First-principles data

Hg2ZnO3 (Cmc21, #36) / r2SCAN meta-GGA / color coordinate L*: 50 / CIE 1976 a* coordinate: 1 / b* (CIELAB color): 1 / CIELAB chroma C*: 1
Ho2CuGe6 (Amm2) / r2SCAN meta-GGA / color coordinate L*: 83 / CIE 1976 a* coordinate: 0.00 / b* (CIELAB color): 2 / CIELAB chroma C*: 2
Y2Zn3Ga4Al (P-4m2) / r2SCAN meta-GGA / color coordinate L*: 81 / CIE 1976 a* coordinate: -3 / b* (CIELAB color): 2 / CIELAB chroma C*: 4
Hf3Mo2Ag (P4/mmm, #123) / r2SCAN meta-GGA / color coordinate L*: 72 / CIE 1976 a* coordinate: 6 / b* (CIELAB color): -2 / CIELAB chroma C*: 6
SrAg4Sb2 (R-3m, #166) / r2SCAN meta-GGA / color coordinate L*: 76 / CIE 1976 a* coordinate: 0.00 / b* (CIELAB color): 3 / CIELAB chroma C*: 3
CaNiAgGe (P4/nmm, #129) / r2SCAN meta-GGA / color coordinate L*: 79 / CIE 1976 a* coordinate: 1 / b* (CIELAB color): 9 / CIELAB chroma C*: 9
Sc3Ni6In2 (Im-3m, #229) / r2SCAN meta-GGA / color coordinate L*: 84 / CIE 1976 a* coordinate: 0.00 / b* (CIELAB color): 7 / CIELAB chroma C*: 7
Ca2Pt4InSi3 (P-4m2, #115) / r2SCAN meta-GGA / color coordinate L*: 81 / CIE 1976 a* coordinate: -2 / b* (CIELAB color): 6 / CIELAB chroma C*: 6
Ca2InGe (Amm2, #38) / r2SCAN meta-GGA / color coordinate L*: 73 / CIE 1976 a* coordinate: 5 / b* (CIELAB color): 0.00 / CIELAB chroma C*: 5
K2TaTe3O12 (R-3m, #166) / r2SCAN meta-GGA / color coordinate L*: 31 / CIE 1976 a* coordinate: -2 / b* (CIELAB color): -8 / CIELAB chroma C*: 8
La2PdPtCu (P21/m) / r2SCAN meta-GGA / color coordinate L*: 72 / CIE 1976 a* coordinate: 0.00 / b* (CIELAB color): 0.00 / CIELAB chroma C*: 0.00
Ba3In2Al2 (C2/m, #12) / r2SCAN meta-GGA / color coordinate L*: 72 / CIE 1976 a* coordinate: 2 / b* (CIELAB color): -3 / CIELAB chroma C*: 4